First-principles data

[r²SCAN] Fe2Pt3Al in Cmmm, (132) surface: surface energy per unit area = 1.64 J m-2
[r2SCAN+rVV10] AgAlSiSe4 in I-4, #82, (101) facet: surface energy per unit area = 0.59 J m-2
[r²SCAN] magnesium palladium hydride MgPd8H6 in P-1, #2, (2-10) facet: surface energy per unit area = 0.87 J m-2
[r²SCAN] Zr6O2N in P-31m, (10-11) surface: surface energy per unit area = 1.96 J m-2
[r²SCAN] hcp hafnium in P6_3/mmc, #194, (10-10) facet: surface energy per unit area = 2.09 J m-2
[r²SCAN] Zn7In8SnP8S8 in P1, #1, (-412) facet: surface energy per unit area = 0.55 J m-2
[r²SCAN] L12 LuAl3, (211) facet: surface energy per unit area = 1.42 J m-2
[RPBE] TlSb (thallium antimonide) in C2/m, #12, (60-1) facet: surface energy per unit area = 0.04 J m-2
[r²SCAN] cerium ruthenium boride CeRu2B2 in Fddd, #70, (110) facet: surface energy per unit area = 1.88 J m-2
[r²SCAN] Nb5Si3 (pentaniobium trisilicide) in I4/mcm, #140, (114) facet: surface energy per unit area = 2.56 J m-2
[r²SCAN] bismuth gallium fluoride Bi11GaF36 in C2, #5, (31-2) facet (remark: perhaps lowered by a distortion): surface energy per unit area = 0.45 J m-2
[RPBE] FeCo4Al3 intermetallic in P4/mmm, #123, (110) facet: surface energy per unit area = 1.98 J m-2
[r²SCAN] bcc vanadium, (310) facet: surface energy per unit area = 2.69 J m-2; vs expt.: V (bcc, Im-3m): mean surface energy 2.5 J/m²
[r2SCAN+rVV10] lead lanthanum sulfide PbLa2S4 in I-42d, #122, (112) facet: surface energy per unit area = 0.75 J m-2
[r2SCAN+rVV10] BaZrTe3 in Pnma, (102) surface (remark: may be polar): surface energy per unit area = 0.55 J m-2
[r²SCAN] lead yttrium titanium oxide PbY4Ti3O14 in R-3m, #166, (10-11) facet: surface energy per unit area = 1.16 J m-2